Compound  Space group  Case  Functional  Remark  Result
an adlayer of N(CH3)2 on Si-terminated C54-TiSi2(111)  -  1.36 nm² cell  optB88-vdW//rev-vdW-DF2  not checked against measurements; the surface itself rearranges; may be far too high, as forms that rebuild the surface were set aside  adlayer energy of formation normalized per adsorbate, 6.6 adsorbates per nm², reference gases CH4, NH3 and H2 1.66 eV; adlayer energy of formation normalized per adsorbate, 7.3 adsorbates per nm², reference gases CH4, NH3 and H2 1.85 eV; adlayer energy of formation normalized per adsorbate, 8.1 adsorbates per nm², reference gases CH4, NH3 and H2 2.23 eV; adlayer energy of formation normalized per adsorbate, 8.8 adsorbates per nm², reference gases CH4, NH3 and H2 2.79 eV
diamond (Fd-3m) with N_C defects at a concentration of 2.8×10²¹ cm⁻³ (site fraction 1.56%)  -  neutral impurities periodically arranged on sites of 3m symmetry, undoped crystal's r2SCAN cell dimensions, no spin-orbit interaction  HSE06 on r2SCAN geometries  not checked against measurements  change in energy on doping of the lowest minority-spin level arising from the splitting of the conduction band edge -0.507 eV; minority-spin CB edge spectral weight in the lowest split component 29 %; ΔE_CBM (doped − undoped, 2nd-lowest sublevel, minority spin) -0.086 eV; spectral weight of the second-lowest minority-spin level derived from the conduction-band edge 49 %; shift on doping of the third-lowest level into which the conduction band edge splits (minority spin) 0.526 eV; spectral weight of the third-lowest level into which the conduction band edge splits (minority spin) 17 %
Ru(C2H5)(CO)_ads on ruthenium (10-15)  -  -  rev-vdW-DF2  this method missed its lab check  ΔE_form (ref. Ru(s), CH4(g), H2O(g), H2(g)) 1.66 eV
gaseous IrHF  -  name: fluorohydridoiridium  r2SCAN-D4//ωB97X-D3(BJ)  not checked against measurements; a ground state's spin is unsure; not a one-electron transition, so may not be a spectrum's first strong band  electron affinity at the fixed neutral geometry 1.67 eV
amorphous In-Ga oxide (In:Ga = 1:1)  -  In atom (bonded to 6 O; 3.69 Å from the defect) at interstitial H (charge +1; as a hydroxyl; nearest metals In at 2.6 Å, Ga at 2.8 Å, In at 2.8 Å, Ga at 3.0 Å and Ga at 3.0 Å)  LAK on r2SCAN geometries  such values missed their lab check, which had only other elements; a learned potential made the glass  ¹¹⁵In quadrupolar coupling constant C_Q -217 MHz
Co at the coincidence-site interface formed by Ru(0001) and WC-structure TaN(0001) with Ta termination  -  interfacial solute density of one atom per 1.01 nm², 16:13 surface cells in coincidence at 13.9°, TaN side strained by 2.2% and 2.2%  DFT-PBEsol  the same calculation in r2SCAN missed its lab check; an idealized interface, with no sites tried inside the TaN; the conductor would break within itself first  Rice-Wang strengthening energy per solute atom (positive = strengthening, negative = embrittling), solute remaining on the TaN surface 0.49 eV
a-InGaZnO (In:Ga:Zn = 1:2:1)  -  Ga atom (neighbours O at 1.87, 1.87, 1.90, 1.92 and 2.17 Å; nearest metal Zn at 3.08 Å; 4.19 Å from the defect) at an O vacancy (charge +1; the missing O was bonded to 3 Ga; nearest metals Ga at 1.7 Å, Ga at 2.7 Å, Ga at 3.2 Å, Zn at 3.3 Å and Zn at 3.4 Å)  DFT (r2SCAN)  a learned potential made the glass; this form is never the stable one in HSE06  s contribution to the local spin moment in the PAW sphere 0.003 electrons; p-projected spin density integrated over the atomic PAW sphere 0.000 electrons; l = 2 spin population in the atom's PAW augmentation sphere 0.001 electrons
SnMo6Se8 Chevrel phase  -  structure optimized with r2SCAN  LAK  -  (ρ₀λ)_a, constant mean free path 73.0 ×10⁻¹⁶ Ω m²; c-axis ρ₀λ figure of merit in the constant-mean-free-path approximation 46.5 ×10⁻¹⁶ Ω m²; ρ0λ from the directionally averaged conductivity in the constant-mean-free-path approximation 61.3 ×10⁻¹⁶ Ω m²
RhAl  No. 221  slip by 1/2[1-11] on (110)  PBEsol on r2SCAN geometries  not checked against measurements; the energy rises all the way to the end  unstable stacking fault energy γ_usf with relaxation only normal to the slip plane 1274 mJ/m²
InN  P63mc  I2 stacking fault on (0001), under 2% compressive biaxial strain in the plane  PBEsol on r2SCAN geometries  -  −eΔφ across the fault, going toward the cation face (φ = electrostatic potential) -0.114 eV
gas-phase DEA reaction SO2Br + e⁻ → SOBr⁻ + O  -  -  r2SCAN-D4//ωB97X-D3(BJ)  not checked against measurements; a ground state's spin is unsure  Eth (thermochemical, 0 K) 1.96 eV
bare AlN(10-10)  -  band of the Mo-N stretch of N bonded to two Al and Mo (one mode per cell) at the reacting site after the step MoO2Cl2 → MoO2Cl* + Cl*, cell area 0.9 nm²  r2SCAN+rVV10  the product may have lower forms  ν̃_harm 911 1/cm
cerium-doped tetragonal-phase HfO2 (P42/nmc), doping level 3.12% of cation sites  -  σ = 0, single SQS configuration, Hf31CeO64  DFT (r2SCAN)  not checked against measurements  mean electronic dielectric constant 4.81
gas-phase dissociative ionization e⁻ + Fe(CO)4(CNMe) → Fe(CO)4⁺ + CNMe + 2 e⁻  -  CNMe: methyl isocyanide  ωB97M-V//ωB97X-D3(BJ)  far from the other functionals; the double hybrid and the other functionals disagree; a ground state's spin is unsure  Eth (thermochemical, 0 K) 8.53 eV
FeSi-type RuSi  -  I incorporated on the Si sublattice (I_Si), using elemental reference phases for the atomic chemical potentials  hybrid DFT (HSE06)  an unsure finite-size correction; not checked against measurements  midgap formation energy 6.17 eV; stable charge state q at midgap EF 2 e; formation energy in the +3 charge state with the Fermi level at the valence band maximum 5.14 eV; formation energy in the +2 charge state with the Fermi level at the valence band maximum 5.42 eV; formation energy in the +1 charge state with the Fermi level at the valence band maximum 5.82 eV
bcc Mo(110) / 3.5 O atoms per nm² / bcc W(110) junction  -  bottom-to-top order, ≤0.3% strain, close-packed directions aligned  LAK + Landauer transport  the same calculation in r2SCAN missed its lab check on sharp joins of pure metals; an idealized interface  AR 0.745 fΩ m²; electron reflection coefficient R (mean), bottom Mo side incidence 53.0 %; average reflection probability R for electrons incident from the upper W side 25.1 %; Landauer conductance per unit cross-sectional area 0.5240 ×10¹⁵ S/m²